Calculated properties

Task: estimate the transition-state theory on rev-vdW-DF2//r2SCAN+rVV10 result for the reaction Si-H* + RuO4 → Si-(RuO4·H)* on Si(100)-(2×1), with one NH2 and one H on each dimer, and every NH2 on the same side of the row (1.18 nm² cell, gas at 10 Pa) (remark: this method missed its lab check on sticking probabilities; a lower path may exist; a lower, reacted state exists).
Answer: log10(k_−1/s⁻¹) for the reverse step at 250 °C -15.2 and log10 of the reactive sticking probability at 250 °C 0.0

Task: estimate the transition-state theory on optB88-vdW//r2SCAN+rVV10 result for the reaction [C4H10O3Si]H* + HfCp(NMe2)3 → [C4H10O3Si]Hf(C5H5)(NMe2)2* + HNMe2 (HfCp(NMe2)3 = (cyclopentadienyl)tris(dimethylamido)hafnium) at a full inhibitor layer of butyltrihydroxysilane (bound by Si(nBu)(OH)3 → SiC4H11O3* + ½ H2; 5.1 per nm²), less one molecule per cell, on bare Ru(0001) (1.57 nm² cell, gas at 10 Pa) (remark: not checked against measurements; a product has no bond to the surface, and might desorb; an unconfirmed saddle; the reference layer relaxed to a lower form; with estimated vibrations).
Answer: log10(k_−1/s⁻¹) for the reverse step at 250 °C 6.9

Task: estimate the transition-state theory on HSE06-D3(BJ)//r2SCAN+rVV10 result for the reaction O-H* + RuCp2 → O-Ru(C5H5)* + CpH (RuCp2 = bis(cyclopentadienyl)ruthenium) on hydroxylated rutile SnO2(110), with 4.7 terminal OH and 4.7 bridging OH per nm² (1.29 nm² cell, gas at 10 Pa) (remark: r2SCAN+rVV10 missed its lab check on sticking probabilities; other bonds change too; sensitive to the slab's thickness).
Answer: log10(k_−1/s⁻¹) for the reverse step at 250 °C 9.5 and log10 of the reactive sticking probability at 250 °C -17.6

Q: What does transition-state theory on optB88-vdW//r2SCAN+rVV10 give for the reaction Ta(NMe2)5 → Ta(NMe2)4* + NMe2* (Ta(NMe2)5 = pentakis(dimethylamido)tantalum) at a full inhibitor layer of aniline (bound by aniline → C6H6N* + ½ H2; 3.9 per nm²), less one molecule per cell, on bare cubic TaN(100), distorted (1.54 nm² cell, gas at 10 Pa) (remark: not checked against measurements; a product has no bond to the surface, and might desorb; from a constrained structure, not a true saddle; its electronic state is in doubt; the ideal slab's distortion is peculiar to this cell; with estimated vibrations)?
A: The log10(k_−1/s⁻¹) for the reverse step at 250 °C is -2.7.